When Si3CGe2 (space group P-4m2) is calculated with hybrid DFT (HSE06), the calculated bandgap energy is 0.0 eV.

We ran DFT (r2SCAN) on PbZn4S3Se2 (space group Imm2) (remark: doubtful) and found that its m_e* is 0.75 mₑ.

We ran r2SCAN+D3(BJ) on CaCdC2O6 (space group R-3) and found that its hole effective mass (harmonic mean over directions) is 2.019 mₑ.

We ran PET-OMAD-S (machine-learned potential) on Ti4PbN2 (space group Cmcm) and found that its V/N is 13 Å^3/atom.